Calculated properties

GaAs, Ga vacancy defect paired with S replacing As, charge 0, C3v symmetry, local vibrational mode: the only one, 2-fold degenerate
functional: DFT-r2SCAN
remark: the ground state's spin is unsure; a nearby empty level may soften the modes too much; another spin is lower in r2SCAN; may lie within the host's longitudinal optical band
harmonic frequency shift Δω for ³⁴S relative to ³²S at the defect's sulfur site: -6.5 cm-1

4H-SiC, N interstitial paired with Ti replacing Si, 4H polytype, charge 0, Cs symmetry, local vibrational mode: the 2nd highest of 2, mostly of atoms other than the defect's N, in a phonon gap
functional: DFT-r2SCAN
remark: its lab check passed, but had no case like this
harmonic wavenumber shift Δν for ¹⁵N-for-¹⁴N substitution at the defect's nitrogen atom: -1.7 cm-1
Δν$_{harm}$ (¹²C→¹³C, one C at 1.34 Å from defect N): -14.2 cm-1

baddeleyite-type HfO$_{2}$, Si replacing Hf paired with Nb replacing Hf, charge 0, C1 symmetry, local vibrational mode: the highest of 2, mainly a stretch of O-Si
functional: DFT-r2SCAN
remark: its lab check passed, but had no case like this
Δω$_{harm}$ (²⁸Si→³⁰Si at defect Si): -5.3 cm-1
harmonic isotopic shift on replacing ¹⁶O with ¹⁸O at a site 1.64 Å from the defect's Si: -38.7 cm-1

GaN, Li replacing Ga paired with B replacing Ga, charge -1, C1 symmetry, local vibrational mode: the 2nd highest of 9
functional: DFT-r2SCAN
remark: may lie within the host's longitudinal optical band
harmonic vibrational frequency shift on substituting ¹⁰B for the defect's ¹¹B: 14.7 cm-1

α-Al2O3 (R-3c), C on Al's site next to F on O's site, charge +3, C1 symmetry, local vibrational mode: the highest of 3
functional: DFT-r2SCAN
remark: its lab check passed, but had no case like this
¹²C→¹³C isotope shift of the harmonic frequency for the defect's C atom: -41.0 cm-1

AlAs, Si replacing Al paired with C replacing As, charge 0, C3v symmetry, local vibrational mode: the highest of 5 found about its light atoms, mainly a stretch of Si-C
functional: DFT-r2SCAN
remark: further local modes may be missing
Δω$_{harm}$ (²⁸Si→³⁰Si at defect Si): -3.2 cm-1
¹²C→¹³C isotope shift of the harmonic frequency for the defect's C atom: -20.7 cm-1

bixbyite Sc$_{2}$O$_{3}$, H interstitial paired with a Sc vacancy defect, charge -2, C1 symmetry, local vibrational mode: the highest of 3, mainly a stretch of O-H
functional: DFT-r2SCAN
remark: rough, as the stretch pulls hard on its neighbours
deuterium isotopic shift Δν in the harmonic approximation (D substituted for the defect H): -923.3 cm-1
harmonic H/D frequency ratio with the defect's H replaced by D: 1.372
harmonic isotopic shift on replacing ¹⁶O with ¹⁸O at a site 0.98 Å from the defect's H: -11.3 cm-1

C (Fd-3m), B on C's site next to Mg on C's site, charge +1, C3v symmetry, local vibrational mode: the only one, 2-fold degenerate
functional: DFT-r2SCAN
harmonic vibrational frequency shift on substituting ¹⁰B for the defect's ¹¹B: 19.9 cm-1

diamond-cubic Ge (Fd-3m), Bi on Ge's site next to S on Ge's site, at the measured lattice, charge -1, Cs symmetry, local vibrational mode: the 2nd highest of 2
functional: DFT-r2SCAN
remark: less sure, as it changed much with one k-point
harmonic frequency shift Δω for ³⁴S relative to ³²S at the defect's sulfur site: -0.9 cm-1

zinc-blende SiGe, P replacing Ge paired with B replacing Ge, an ordered alloy, charge 0, Cs symmetry, local vibrational mode: the 3rd highest of 10
functional: DFT-r2SCAN
harmonic vibrational frequency shift on substituting ¹⁰B for the defect's ¹¹B: 22.4 cm-1
harmonic frequency shift on substituting ³⁰Si for ²⁸Si at a neighboring site 2.12 Å from the defect B atom: -2.0 cm-1

c-BN, H interstitial paired with C replacing N, charge 0, Cs symmetry, local vibrational mode: the highest of 2, mainly a stretch of C-H
functional: DFT-r2SCAN
deuterium isotopic shift Δν in the harmonic approximation (D substituted for the defect H): -855.1 cm-1
harmonic H/D frequency ratio with the defect's H replaced by D: 1.360
¹²C→¹³C isotope shift of the harmonic frequency for the defect's C atom: -9.2 cm-1

2H-WSe2 (P63/mmc), O on Se's site next to P on Se's site, 2H polytype, at the measured lattice, charge 0, C1 symmetry, local vibrational mode: the 3rd highest of 7
functional: DFT-r2SCAN
harmonic ¹⁶O → ¹⁸O isotope shift for the defect O atom: -26.5 cm-1